crystal  system  functional  remark  result
reaction Ti(Cp)* + H* → Ti* + CpH* on Si-terminated TiSi(210) (axes b < c < a)  -  harmonic transition-state theory on optB88-vdW//rev-vdW-DF2  the same calculation in rev-vdW-DF2 missed its lab check on barriers; only an estimate, as no saddle converged  log10 of the reverse rate constant in s⁻¹ at 300 °C, per site at unit coverages 9.5
cyclo[C(CC)CHCHCHCHCH]* → cyclo[C(CC)CCHCHCHCH]* + H* on Mo(111)  -  harmonic transition-state theory on r2SCAN+rVV10//rev-vdW-DF2  the same calculation in rev-vdW-DF2 missed its lab check on barriers; a lower minimum than the products' lies just after the saddle  log10 of the reverse rate constant in s⁻¹ at 300 °C, per site at unit coverages 3.7
decomposition of adsorbed SiFI to adsorbed SiI and adsorbed F on the silicon-terminated (10-11) face of hexagonal MoSi<sub>2</sub>  -  harmonic transition-state theory on optB88-vdW//rev-vdW-DF2  the same calculation in rev-vdW-DF2 missed its lab check on barriers  log10 of the reverse rate constant in s⁻¹ at 300 °C, per site at unit coverages 7.1
HCHO* dissociation to CH<sub>2</sub>* + O* on Si-terminated PtSi(011) (cell axes ordered b < a < c)  -  harmonic transition-state theory on optB88-vdW//rev-vdW-DF2  the same calculation in rev-vdW-DF2 missed its lab check on barriers; the surface itself rearranges  log10 of the reverse rate constant in s⁻¹ at 300 °C, per site at unit coverages 5.8
the reaction SiOCH(CH3)2* → CH3CH(CH3)O* + Si* on Si-terminated C54-TiSi2(111)  -  harmonic transition-state theory on RPBE//rev-vdW-DF2  the surface itself rearranges  log10 of the reverse rate constant in s⁻¹ at 300 °C, per site at unit coverages 5.9
*Al(CH<sub>3</sub>)<sub>3</sub>Cl → *Al(CH<sub>3</sub>)<sub>3</sub> + *Cl on the Al/Rh-terminated RhAl(110) facet  -  harmonic transition-state theory on optB88-vdW//rev-vdW-DF2  the same calculation in rev-vdW-DF2 missed its lab check on barriers  log10 of the reverse rate constant in s⁻¹ at 300 °C, per site at unit coverages 6.7
the reaction BH3* → BH2* + H* on Rh(111) precovered with 1.3 acac per nm²  1.57 nm² cell, acac: acetylacetonate  harmonic transition-state theory on RPBE//rev-vdW-DF2  a bond is so stretched that an adsorbate may be little more than its pieces  log10 of the reverse rate constant in s⁻¹ at 300 °C, per site at unit coverages 10.8
HI_ads → H_ads + I_ads on TiN(100), N/Ti-terminated  -  harmonic transition-state theory on optB88-vdW//rev-vdW-DF2  the same calculation in rev-vdW-DF2 missed its lab check on barriers; the saddle is mainly another motion than the bond's breaking  log10 of the reverse rate constant in s⁻¹ at 300 °C, per site at unit coverages 1.7; log10 of the probability of reaction per surface impingement from the gas at 300 °C 0.0
splitting of chemisorbed Si<sub>2</sub>H<sub>6</sub> into adsorbed SiH<sub>3</sub>SiH<sub>2</sub> and a hydrogen adatom on Si-terminated TaSi<sub>2</sub>(10-12)  -  harmonic transition-state theory on rev-vdW-DF2  this method missed its lab check on barriers; it probably has a faster way to split; the saddle is mainly another motion than the bond's breaking; further bonds break past the saddle  log10 of the reverse rate constant in s⁻¹ at 300 °C, per site at unit coverages 8.1; log10 of the probability of reaction per surface impingement from the gas at 300 °C 0.0
Al(CH<sub>3</sub>)<sub>3</sub>Cl(a) + WCl<sub>4</sub>(a) → Al(CH<sub>3</sub>)<sub>2</sub>Cl(a) + W(CH<sub>3</sub>)Cl<sub>4</sub>(a) on a W(110) surface  -  harmonic transition-state theory on rev-vdW-DF2  this method missed its lab check on barriers; the barrier may be far too high, as the path may not begin at the reactant's lowest pose; the path may not begin at the reactant's pose; only an estimate, as no saddle converged  log10 of the reverse rate constant in s⁻¹ at 300 °C, per site at unit coverages 1.7
the reaction TiI4* + Al* → TiI3* + AlI* on Al-terminated γ-TiAl(110)  -  harmonic transition-state theory on r2SCAN+rVV10//rev-vdW-DF2  the same calculation in rev-vdW-DF2 missed its lab check on barriers; the energy of spin polarization is rev-vdW-DF2's; DFT didn't follow the whole path; the slab's lower magnetic state isn't used  log10 of the reverse rate constant in s⁻¹ at 300 °C, per site at unit coverages -9.9
the reaction N2H4* + O* → NH2NH* + OH* on Mo/N-terminated β-Mo2N(001)  -  harmonic transition-state theory on RPBE//rev-vdW-DF2  -  log10 of the reverse rate constant in s⁻¹ at 300 °C, per site at unit coverages 10.8